Formula & Symmetry & System & Functional & Remark & Result \\
\hline
monoclinic hafnium dioxide & - & V$_{\mathrm{O}}$–Ti$_{\mathrm{Hf}}$ pair, O site with 3 Hf ligands, mean bond length 2.08 Å, net spin moment 2 μB when the charge is 0 and 1 μB when it is -1, metastable geometry at charge -1 & HISS & such values missed their lab check & vertical photoluminescence energy for electron capture at charge 0 0.46 eV; vertical photoionization energy for electron emission from charge state -1 2.50 eV \\
β-gallia & C2/m & Mo$_{\mathrm{Ga}}$, Ga site with 6 O ligands, mean bond length 2.00 Å, net spin moment 0 μB when the charge is +3 and 1 μB when it is +2, metastable geometry at charge +3 & DFT-HSE06 & the host also self-traps holes; such energies were too low in their lab check & E$_{em}$ for hole capture at q = +2 (vertical, if radiative) 0.08 eV; E$_{abs}$ for hole photoemission to the valence band from q = +3 (vertical) 2.27 eV \\
α-Al2O3 & R-3c & F on O's site next to a vacancy of O, net spin 1 μB at charge +2 and 0 μB at charge +1 & DFT-r2SCAN & the pair isn't bound at some charges; such energies were too low in their lab check & vertical photoluminescence energy for electron capture at charge +2 2.68 eV; vertical photoionization energy for electron emission from charge state +1 5.91 eV; E$_{em}$ for hole capture at q = +1 (vertical, if radiative) 1.24 eV; E$_{abs}$ for hole photoemission to the valence band from q = +2 (vertical) 4.47 eV \\
α-quartz SiO2 & P3221 & Zr on Si's site next to interstitial Li, net spin 0 μB at charge +1 and 1 μB at charge 0 & DD-r2SCAN & such values missed their lab check & vertical photoluminescence energy for electron capture at charge +1 1.48 eV; vertical photoionization energy for electron emission from charge state 0 4.24 eV; E$_{em}$ for hole capture at q = 0 (vertical, if radiative) 6.34 eV; E$_{abs}$ for hole photoemission to the valence band from q = +1 (vertical) 9.10 eV \\
zinc-blende GeSi & F$\bar{4}$3m & O$_{\mathrm{i}}$–V$_{\mathrm{Ge}}$ pair, ordered compound, not a random alloy, M$_{tot}$(q = 0) = 0 μB, M$_{tot}$(q = -1) = 1 μB, q = -1 in a local, not global, energy minimum & DD-r2SCAN & such values missed their lab check & vertical photoluminescence energy for electron capture at charge 0 0.38 eV; vertical photoionization energy for electron emission from charge state -1 0.65 eV; E$_{em}$ for hole capture at q = -1 (vertical, if radiative) 0.45 eV; E$_{abs}$ for hole photoemission to the valence band from q = 0 (vertical) 0.72 eV \\
4H-carborundum & P6$_3$mc & Mg$_{\mathrm{Si}}$–B$_{\mathrm{Si}}$ pair, kk configuration on Si sites, total magnetic moment 2 μ_B for q = -1 and 1 μ_B for q = -2 & HISS & the spin is unsure; such values missed their lab check & vertical photoluminescence energy for electron capture at charge -1 1.90 eV; vertical photoionization energy for electron emission from charge state -2 2.81 eV; E$_{em}$ for hole capture at q = -2 (vertical, if radiative) 0.88 eV; E$_{abs}$ for hole photoemission to the valence band from q = -1 (vertical) 1.78 eV \\
indium gallium zinc oxide (InGaZnO$_4$) & P2/m & V$_{\mathrm{Ga}}$–Hf$_{\mathrm{In}}$ pair, ordered cations, on the In site with 6 O neighbours (mean 2.19 Å), spin 0 μB at q = +2 and 1 μB at q = +1, metastable configuration at q = +2 and +1 & DD-r2SCAN & the same atoms are lower as another defect; the spin is unsure; may be a broken-symmetry spin state; such values missed their lab check & vertical photoluminescence energy for electron capture at charge +2 1.36 eV; vertical photoionization energy for electron emission from charge state +1 3.80 eV; E$_{em}$ for hole capture at q = +1 (vertical, if radiative) 0.28 eV; E$_{abs}$ for hole photoemission to the valence band from q = +2 (vertical) 2.73 eV \\
monoclinic ZrO2 & P21/c & Au on Zr's site, net spin 1 μB at charge 0 and 0 μB at charge -1 & HISS & one charge is never the lowest (negative U); such values missed their lab check & vertical photoluminescence energy for electron capture at charge 0 2.90 eV; vertical photoionization energy for electron emission from charge state -1 5.94 eV \\
A-lanthanum(III) oxide & - & C$_{\mathrm{O}}$, total magnetic moment 1 μB for q = +1 and 2 μB for q = 0, metastable configuration at q = +1 & DD-r2SCAN & one charge is never the lowest (negative U); a lower electronic state was found; the host also self-traps holes; such values missed their lab check & E$_{em}$ for hole capture at q = 0 (vertical, if radiative) 1.52 eV; E$_{abs}$ for hole photoemission to the valence band from q = +1 (vertical) 3.10 eV \\
bixbyite yttrium(III) oxide & - & H$_{\mathrm{i}}$, total magnetic moment 1 μB for q = 0 and 0 μB for q = -1, metastable configuration at q = 0 & DD-r2SCAN & one charge is never the lowest (negative U); such values missed their lab check & vertical photoluminescence energy for electron capture at charge 0 2.70 eV; vertical photoionization energy for electron emission from charge state -1 5.73 eV \\
zinc-blende gallium monophosphide & F$\bar{4}$3m & Pd$_{\mathrm{Ga}}$, overall spin moment 3 μB when the defect charge is 0, 2 μB when it is -1 & DFT-HSE06 & the spin is unsure; such energies were too low in their lab check & vertical photoluminescence energy for electron capture at charge 0 1.29 eV; vertical photoionization energy for electron emission from charge state -1 1.69 eV; E$_{em}$ for hole capture at q = -1 (vertical, if radiative) 0.57 eV; E$_{abs}$ for hole photoemission to the valence band from q = 0 (vertical) 0.97 eV \\
bixbyite In2O3 & Ia-3 & Mo on In's site next to a vacancy of In, on the In site with 6 O neighbours at a mean 2.19 Å and the In site with 6 O neighbours at a mean 2.19 Å, net spin 0 μB at charge +2 and 1 μB at charge +1, in a metastable form at charge +1 & HISS & one charge is never the lowest (negative U); the host also self-traps holes; such values missed their lab check & E$_{em}$ for hole capture at q = +1 (vertical, if radiative) 1.07 eV; E$_{abs}$ for hole photoemission to the valence band from q = +2 (vertical) 3.53 eV \\
beta-trisilicon tetranitride & P6$_3$/m & V$_{\mathrm{N}}$–Ti$_{\mathrm{Si}}$ pair, N site with 3 Si ligands, mean bond length 1.73 Å, net spin moment 0 μB when the charge is +3 and 1 μB when it is +2, metastable geometry at charge +3 & DFT-r2SCAN & one charge is never the lowest (negative U); one charge would lose its carrier to a band; such energies were too low in their lab check & vertical photoluminescence energy for electron capture at charge +3 4.12 eV; E$_{abs}$ for hole photoemission to the valence band from q = +3 (vertical) 0.87 eV \\
anatase titanium(IV) oxide & - & Bi$_{\mathrm{Ti}}$, overall spin moment 1 μB when the defect charge is 0, 0 μB when it is -1 & HISS & one charge is never the lowest (negative U); such values missed their lab check & vertical photoluminescence energy for electron capture at charge 0 0.50 eV; vertical photoionization energy for electron emission from charge state -1 2.57 eV \\
wurtzite GaN & P63mc & O on N's site next to a vacancy of Ga, net spin 1 μB at charge -1 and 0 μB at charge -2 & DFT-r2SCAN & such energies were too low in their lab check & vertical photoluminescence energy for electron capture at charge -1 0.50 eV; vertical photoionization energy for electron emission from charge state -2 1.34 eV; E$_{em}$ for hole capture at q = -2 (vertical, if radiative) 1.03 eV; E$_{abs}$ for hole photoemission to the valence band from q = -1 (vertical) 1.87 eV \\
MgO & Fm-3m & Rh on Mg's site, net spin 1 μB at charge 0 and 2 μB at charge -1 & DD-r2SCAN & such values missed their lab check & vertical photoluminescence energy for electron capture at charge 0 1.57 eV; vertical photoionization energy for electron emission from charge state -1 4.94 eV; E$_{em}$ for hole capture at q = -1 (vertical, if radiative) 3.68 eV; E$_{abs}$ for hole photoemission to the valence band from q = 0 (vertical) 7.05 eV \\
zinc-blende ZnS & - & Ti$_{\mathrm{Zn}}$, overall spin moment 1 μB when the defect charge is +1, 2 μB when it is 0 & HISS & such values missed their lab check & vertical photoluminescence energy for electron capture at charge +1 1.54 eV; vertical photoionization energy for electron emission from charge state 0 2.43 eV; E$_{em}$ for hole capture at q = 0 (vertical, if radiative) 1.49 eV; E$_{abs}$ for hole photoemission to the valence band from q = +1 (vertical) 2.38 eV \\
carbon (C) & Fd$\bar{3}$m & Mg$_{\mathrm{C}}$, overall spin moment 3 μB when the defect charge is +1, 2 μB when it is 0 & DFT-HSE06 & such energies were too low in their lab check & vertical photoluminescence energy for electron capture at charge +1 3.83 eV; vertical photoionization energy for electron emission from charge state 0 4.12 eV; E$_{em}$ for hole capture at q = 0 (vertical, if radiative) 1.17 eV; E$_{abs}$ for hole photoemission to the valence band from q = +1 (vertical) 1.47 eV \\
wurtzite aluminium nitride & - & Tc$_{\mathrm{Al}}$, overall spin moment 5 μB when the defect charge is -1, 4 μB when it is -2 & HISS & such values missed their lab check & vertical photoluminescence energy for electron capture at charge -1 0.14 eV; vertical photoionization energy for electron emission from charge state -2 1.69 eV; E$_{em}$ for hole capture at q = -2 (vertical, if radiative) 4.93 eV; E$_{abs}$ for hole photoemission to the valence band from q = -1 (vertical) 6.48 eV \\